DFT results

| Compound | Case | Method | Remark | Result |
|---|---|---|---|---|
| trivalent silicon defect bonded to three oxygen atoms near the interface of SiO2 on the polar faces of 4H-SiC | 4.6 Å into the amorphous SiO2 from interface 1, the Si face, (0001), of 4H-SiC against SiO2, total charge 0, reaction: Si• + H2S → Si-SH + H | r²SCAN+rVV10 | one path at one site in one model; not checked against measurements | relative energy of the initial state (zero: separated neutral dangling bond and H2S gas molecule) -0.28 eV; apparent reaction barrier measured from the isolated neutral dangling bond and gaseous H2S 0.01 eV; final-state energy relative to the isolated neutral dangling bond and gas-phase H2S -0.05 eV |
| a Si dangling bond (backed by three Si) near the interface of HfO2 on Si(001) | 0.7 Å into the Si from interface 2, the lower (001) face of Si against HfO2, total charge 0, reaction: Si• + H2S → Si-SH + H | DFT-HSE06 | one path at one site in one model; the released atom ends up bonded, not free; the reactants have a lower arrangement; not checked against measurements | relative energy of the initial state (zero: separated neutral dangling bond and H2S gas molecule) 0.49 eV |